First-principles data

## Ca2AuAs (space group Fm-3m)
M06 results
calculated E_gap: 0.77 eV

## rhombohedral tungsten disulfide
rVV10 results
calculated E_gap: 0.96 eV
experiment: optical gap 2.07 eV (3R)

## Na2In3Br5 (space group C2/m)
r²SCAN results
orientationally averaged effective hole mass (harmonic average): 1.169 m₀

## AuMgCu2 (space group P4/mmm, no. 123)
GGA-PBEsol results
elastic stiffness constant C13: 104.7 GPa
elastic stiffness constant C33: 157.4 GPa
elastic stiffness constant C44: 62.83 GPa
direction-averaged Drude plasma frequency: 8.278 eV
unscreened plasma energy in the basal plane: 8.204 eV
free-carrier plasma energy in the c direction: 8.422 eV